[r2SCAN meta-GGA] Nb3O7Cl (Pnma): hole effective mass along the c axis = 4.1 m0, b-axis hole effective mass = 6.8 m0, hole effective mass along the a axis = 9.6 m0